{"compound": "Si(100)-(2×1), with one H on each dimer atom", "system": "Cl atom (in Cl5Si2; bonded to Si; one of 5 alike) of the adsorbed product of the step Si-H* + Si2Cl6 → Si-Si(SiCl3)Cl2* + HCl (SiCl3 = trichlorosilyl), coverage 0.85 per nm²", "method": "PBEsol ΔSCF on r2SCAN+rVV10 geometries", "remark": "not checked against measurements; the product may have lower forms", "Cl 2p3/2 core-level shift (CLS) from the line of Cl bound to Si in gas-phase Si2Cl6 [eV]": -1.60}
{"compound": "germanium (Ge)", "space_group": "Fd-3m, cubic", "system": "Shockley partial of 90° character, Burgers vector 1/6⟨112⟩, line along ⟨110⟩, glide plane (111), core structure: glide set, with the single-period reconstruction, dipole array with cores 20 Å apart", "method": "HSE06 on r2SCAN geometries", "remark": "not checked against measurements", "E_core + E_el + E_SF per unit length of dislocation [eV/Å]": 0.534}
{"compound": "Cu(111) (bare) versus SiOCH, represented by methylated amorphous SiO2 with 2.8 Si–CH3 and 1.4 OH per nm²", "system": "initial uptake of bis(ethylcyclopentadienyl)ruthenium after the inhibitor CF3COOH (100 Pa; a layer with a one-molecule gap in each cell wherever it stays), precursor at 10 Pa", "method": "transition-state theory on r2SCAN+rVV10 (no better than guessing on published processes)", "remark": "this method missed its lab check on sticking probabilities; first steps on ideal surfaces, not a film's selectivity; one patch of a glass that a learned potential made; the slab may have a lower form; this approach missed its lab check on selectivity; uptake on Cu(111) is rough; uptake on SiOCH may be too high", "base-10 logarithm of the uptake rate on Cu(111) relative to SiOCH at 250 °C": 10.7, "base-10 logarithm of the uptake rate on Cu(111) relative to SiOCH at 350 °C": 8.3}
{"compound": "splitting of CHCHCHCCH* into CHCHCH* and CHC* on the RuAl(100) surface with aluminum as the outermost layer", "method": "RPBE//rev-vdW-DF2", "remark": "not checked against measurements", "energy of reaction with all species adsorbed separately [eV]": 0.44}
{"compound": "the Σ5 (001) twist grain boundary in rock-salt ZrN", "method": "GGA-PBEsol", "remark": "not checked against measurements", "grain-boundary energy, γ_GB [J m⁻²]": 2.295}
{"compound": "aqueous conversion of [BOF(OH)2]²⁻ (tetrahedral, singlet) to [BO2F]²⁻ (trigonal planar, singlet)", "system": "balanced by liquid water", "method": "PBE0-D3(BJ)/SMD//B3LYP-D4 with no outer waters", "remark": "not checked against measurements", "ΔG° at 25 °C [kJ mol⁻¹]": -0.6}
{"compound": "gas-phase reaction CH3C(CH2)NH2 → CH3CCH + NH3", "method": "CCSD(T)//PBE0-D3(BJ)", "remark": "not checked against measurements", "298 K enthalpy of reaction [kJ mol⁻¹]": 124.2}
{"compound": "SiN(CH3)2 adsorbed on Ni-terminated δ-Ni2Si(100) (axes b < a < c)", "method": "rev-vdW-DF2", "remark": "this method missed its lab check", "E_form using CH4, NH3, SiH4 and H2 gases as references [eV]": 0.20}